Simulation summary

Compound & Theory & Remark & log10 of the reverse rate constant in s⁻¹ at 300 °C, per site at unit coverages \\
\hline
AlF* + H* → Al* + HF* on the Al-terminated RuAl(100) surface & harmonic transition-state theory on optB88-vdW//rev-vdW-DF2 & the same calculation in rev-vdW-DF2 missed its lab check on barriers; a lower path, on which other bonds change too, may exist & 9.1 \\